Calculated properties

RPBE//rev-vdW-DF2 gives CH3* + O* → CH2* + OH* on Ir(100) (remark: a lower minimum lies just before the saddle) an Ea relative to separately adsorbed reactants of 0.87 eV. optB88-vdW//rev-vdW-DF2 predicts that the reaction Al(CH3)2Cl* + NiCl2* → Al(CH3)2Cl2* + NiCl* on Al-terminated Ni2Al3(10-11) (remark: the same calculation in rev-vdW-DF2 missed its lab check; a lower path, on which other bonds change too, may exist) has an Ea relative to separately adsorbed reactants of 0.86 eV. RPBE//rev-vdW-DF2 gives surface F-transfer reaction Al(CH3CH(CH2)CH3)2* + ZrF4* → Al(CH3CH(CH2)CH3)2F* + ZrF3* on ZrAl3(110) (D023 structure, Al-terminated) (remark: the saddle has no imaginary mode on a rigid slab) an Ea relative to separately adsorbed reactants of 0.84 eV. optB88-vdW//rev-vdW-DF2 gives the reaction Ru(EtCp)(dmpd)* + H* → Ru(dmpd)* + EtCpH* on Ru(10-11) (EtCpH: 1-ethylcyclopentadiene, dmpd: 2,4-dimethylpentadienyl) (remark: the same calculation in rev-vdW-DF2 missed its lab check; the path may rise further; only an estimate, as no saddle converged) an Ea relative to separately adsorbed reactants of 1.38 eV.